Calculated properties

With r²SCAN, we obtain for Hf3Al5 [Pmmm] a density of states within about 0.2 eV of the Fermi level of 0.444 states/eV per atom.

Calculations on Ba1 Ga1 Pd1 [P2_1/c, No. 14] (in the CaPdGa lattice) with r²SCAN yield a mean distance to the nearest neighbour of 2.662 Å and a mean distance from the Ba site to its 13 nearest neighbours of 3.247 Å.

Calculations on Be1 Li2 Si1 Te4 [I-42m, No. 121] with r²SCAN yield a mean electron mass of 0.29 electron masses.

With PET-OMat-S (machine-learned potential), we obtain for MgZnGa [P63/mmc] a lowest optical phonon at the zone centre (negative if imaginary) of -45.71 cm⁻¹.